DFT results

1. CoH6Mg2 [No. 225]: r2SCAN lowest of the three principal plasma energies 3.32 eV, ratio of the two largest principal plasma energies (smaller/larger) 1, solar absorptivity of a planar surface 58 %, daylight transmittance at a film thickness of 200 nm 8 %, plasmonic quality factor −ε1/ε2 at 555 nm 0.00, R at 555 nm 9 %
2. CaHf2N4Y [No. 166]: r2SCAN lowest of the three principal plasma energies 3.02 eV, ratio of the two largest principal plasma energies (smaller/larger) 1, solar absorptivity of a planar surface 52 %, daylight transmittance at a film thickness of 10 nm 94 %, plasmonic quality factor −ε1/ε2 at 633 nm 0.00, R at 633 nm 16 %